Computed values

[r2SCAN] wurtzite gallium nitride, substitutional B on the Ga site next to a F interstitial, charge -1, C3v symmetry, local vibrational mode: the 2nd highest of 7: share of the mode's kinetic energy (on a nearby N, the highest in share of 3 such) = 0.03, share of the mode's kinetic energy (on a nearby N, the 2nd highest in share of 3 such) = 0.03, share of the mode's kinetic energy (on a nearby N, the 3rd highest in share of 3 such) = 0.02
[ωB97X-D3(BJ)] product complex for the gas-phase protonolysis reaction TiH2Cl2 + H2 → TiH3Cl + HCl, total electron spin 0: Ti-Cl distance (bond that the reaction breaks) = 2.63 Å, Ti-Cl Mayer bond order (bond that the reaction breaks) = 0.35, H-H distance (bond that the reaction breaks) = 2.94 Å, H-H Mayer bond order (bond that the reaction breaks) = 0.00, Ti-H distance (bond that the reaction forms) = 1.69 Å, Ti-H Mayer bond order (bond that the reaction forms) = 0.97
[detailed balance with unit sticking on r2SCAN+rVV10//rev-vdW-DF2] AlH2(CH3)* on Al-terminated Ni2Al3(10-11) (remark: the same calculation in rev-vdW-DF2 missed its lab check on binding energies): log10 of the desorption rate constant in s⁻¹ (200 °C) = -10.0, log10 of the desorption rate constant in s⁻¹ (300 °C) = -5.3, log10 of the desorption rate constant in s⁻¹ (400 °C) = -2.1
[ωB97M-V/C-PCM//B3LYP-D4] wet-etch step in which aqueous HF2⁻ breaks the Si-N bond of the SiCN cluster model SiF3-N(CH3)2, 3 additional explicit water molecules, 1 M etchant, associative mechanism (remark: this method missed its lab check; the change with temperature is unreliable; ωB97M-V's Si-N barriers are far below those from measured etch rates): log10 of the Eyring rate per bond in s⁻¹ (80 °C, 1 mol/L of etchant) = 5.5
[r2SCAN on HSE06 geometries] HfO2 (space group Pca21), Al on Hf's site next to N on O's site, charge +1, spin 1/2, on the O site with 3 Hf at a mean 2.10 Å, about C1 symmetry, nucleus: Hf with 6 O at 2.03 to 2.20 Å and 1 N at 2.34 Å, 2.34 Å from the atom with the most spin (remark: the electron may be partly the host's own): net spin on the atom (in its Voronoi cell) = -0.010 electrons
[r2SCAN+rVV10] InP(110) + 2.7 Br/nm² (adsorbed on the bare surface), reaction Br(g) → Br(surface), surface area of 1.47 nm² per cell (remark: this method missed its lab check on metals; a rebuilt layer, which a real surface needn't reach): mean reaction energy (from zero up to this coverage) = -2.99 eV
[LAK ΔSCF on r2SCAN geometries] amorphous GaZnO_x (Ga/Zn = 2/1), O atom (neighbours Ga at 1.89 Å (which has 5 O), Ga at 1.90 Å (4 O), Zn at 2.02 Å (4 O), Zn at 2.09 Å (4 O); 3.89 Å from the defect) at an O vacancy (charge +2; the missing O was bonded to 2 Ga and 2 Zn; nearest metals Ga at 2.1 Å, Ga at 2.3 Å, Zn at 2.4 Å, Zn at 2.7 Å and Ga at 3.6 Å) (remark: not checked against measurements; a learned potential made the glass; without the cell's charged background, about 0.2 eV higher per unit of positive charge): core-level O 1s binding-energy shift (relative to its element's mean in the defect-free film) = 0.09 eV
[DD-r2SCAN] 4H-silicon carbide (space group No. 186), substitutional Ge on the Si site next to a H interstitial, quasi-cubic (k) Si site, total magnetic moment 0 μB for q = +1 and 1 μB for q = 0, metastable configuration for q = +1 (remark: one charge is never the lowest (negative U); from an extrapolated curve; such values missed their lab check): relaxation energy (charge 0, from the geometry of charge +1) = 1.63 eV
[PBEsol ΔSCF on HSE06 geometries] amorphous HfO2/amorphous Al2O3 heterostructure, O atom (bonded to 1 H at 0.98 Å and 2 Hf at 2.17 to 2.26 Å; bonded to the added H; 2.1 Å into the amorphous HfO2 from the interface) at interstitial H (charge +1; 1.9 Å into the amorphous HfO2 from the interface) in a stack (remark: atoms' shifts narrowly missed their lab check; one small model of the interface; includes a wider rearrangement of the stack): core-level O 1s binding-energy shift (relative to the same atom without the defect) = 1.52 eV, initial-state part of the O 1s shift (relative to the same atom without the defect) = 0.79 eV, final-state (screening) part of the O 1s shift (relative to the same atom without the defect) = 0.73 eV
[RPBE on r2SCAN geometries] cubic tantalum carbide (space group No. 225), vacancy-assisted Bi migration, occupying the Ta lattice site, associated with a missing Ta atom (remark: not checked against measurements; a saddle isn't fully relaxed; activation energies built on it missed their lab check): migration barrier (in all three dimensions) = 4.77 eV, top of the highest hop in which the guest moves (above the lowest guest-vacancy pair) = 2.59 eV
[r2SCAN] BN (space group F-43m), vanadium (V, which isn't a vacancy) on B's site, net spin 0 μB at charge +2 and 1 μB at charge +1 (remark: such barriers missed their lab check, and real ones can be far lower): classical capture barrier from the configuration-coordinate curves (hole capture at charge +1) = 0.08 eV, Marcus capture barrier (hole capture at charge +1) = 0.08 eV
[PBEsol] α-cristobalite SiO2(101) with 4.9 single silanols per nm², band of the rock of CH3 bonded to Si (the highest in wavenumber of 3 such; 2 modes per cell) at the reacting site after the step O-H* + SiMe3(OMe) → O-SiMe2(OMe)* + CH4, 1.6 nm² cell (remark: such values missed their lab check in r2SCAN+rVV10; the product may have lower forms): harmonic wavenumber (intensity-weighted mean) = 811 cm-1